DFT results

r²SCAN+rVV10 gives Cs₂PoCl₆ in Fm3̄m a mean Bader basin volume (Cs) of 37.0 Å³, a mean Bader basin volume (Po) of 18.1 Å³ and a mean Bader basin volume (Cl) of 32.2 Å³. r2SCAN gives ScAu2Ge in Cmcm a mean Bader basin volume (Sc) of 11.6 Å³, a mean Bader basin volume (Au) of 22.8 Å³ and a mean Bader basin volume (Ge) of 16.4 Å³. r²SCAN+rVV10 predicts that RbLiNpS₃ in Cmcm has a mean Bader basin volume (Rb) of 27.6 Å³, a mean Bader basin volume (Li) of 3.3 Å³, a mean Bader basin volume (Np) of 19.3 Å³ and a mean Bader basin volume (S) of 33.3 Å³. r²SCAN+rVV10 predicts that La₅Ag₂N₂ in Ima2 has a mean Bader basin volume (La) of 25.9 Å³, a mean Bader basin volume (Ag) of 39.6 Å³ and a mean Bader basin volume (N) of 17.6 Å³. r2SCAN predicts that Y₃Co₃Cu in Cmcm has a mean Bader basin volume (Y) of 16.8 Å³, a mean Bader basin volume (Co) of 20.6 Å³ and a mean Bader basin volume (Cu) of 18.9 Å³. r2SCAN predicts that Ti₄Nb₄Ir in I4/mmm has a mean Bader basin volume (Ti) of 12.0 Å³, a mean Bader basin volume (Nb) of 19.7 Å³ and a mean Bader basin volume (Ir) of 24.6 Å³. r2SCAN predicts that vanadium diantimonide (VSb₂) in C2/m has a mean Bader basin volume (V) of 11.8 Å³ and a mean Bader basin volume (Sb) of 25.6 Å³. r2SCAN gives Ti2RhZn in P4/mmm a mean Bader basin volume (Ti) of 10.6 Å³, a mean Bader basin volume (Rh) of 21.0 Å³ and a mean Bader basin volume (Zn) of 17.8 Å³.